{"formula": "Ta₂ZrGe₂Si₄", "sg": "C222", "xc": "DFT (PBEsol)", "mean density of states in a window of roughly ±0.2 eV centred on EF [states/eV per atom]": 0.217, "polycrystalline shear modulus in the Voigt-Reuss-Hill approximation [GPa]": 130.3, "Young's modulus (Voigt–Reuss–Hill average) [GPa]": 310.8, "Voigt-Reuss-Hill Poisson ratio ν_VRH": 0.193, "polycrystalline longitudinal sound velocity [km s⁻¹]": 6.329, "shear sound speed (polycrystalline) [km s⁻¹]": 3.905}
{"formula": "YSbSe₄", "sg": "P1̄", "case": "P = 0.5 GPa", "xc": "HSE06+D3(BJ)", "calculated band gap [eV]": 1.42}
{"formula": "RuHfBaAs₂", "sg": "I4̄m2", "case": "constrained to the BaTaRuAs₂ lattice", "xc": "DFT (r2SCAN)", "mean density of states in a window of roughly ±0.2 eV centred on EF [states/eV per atom]": 0.488, "unscreened plasma energy averaged over polarisation directions [eV]": 3.492, "ab-plane unscreened plasma frequency [eV]": 4.108, "Drude plasma energy ħω_p along the c axis [eV]": 1.682, "direction-averaged ρλ [10⁻¹⁶ Ω m²]": 20.04, "in-plane ρλ product [10⁻¹⁶ Ω m²]": 14.57}
{"formula": "TaHfGe₄", "sg": "C2/m", "xc": "PET-OMat-S (machine-learned potential)", "atomic volume [Å³ per atom]": 17.4}
{"formula": "ZnFe₃", "sg": "Cmmm", "xc": "PET-OMat-S (machine-learned potential)", "atomic volume [Å³ per atom]": 11.0}
{"formula": "Sn₂Ir₂Ag", "sg": "P3̄m1", "xc": "MACE-MPA-0 (machine-learned potential)", "atomic volume [Å³ per atom]": 19.4}
{"formula": "Mg₄K₂Cs₂SbAs₃", "sg": "I4mm", "case": "-1.5% biaxial strain parallel to (001)", "xc": "PBEsol+D3(BJ)", "elastic strain energy [meV atom⁻¹]": 2.476, "average in-plane stress (tensile positive) [GPa]": -0.958}
{"formula": "CuAgAu₂", "sg": "P4/mmm", "xc": "PET-MAD-S 1.6 (machine-learned potential)", "atomic volume [Å³ per atom]": 16.1}